1. Mo2NbTi [Fm-3m], Mo(Ti)⁰, 32-atom cell, chemical potentials of the pure elements: DFT (r2SCAN) formation energy E_f -0.28 eV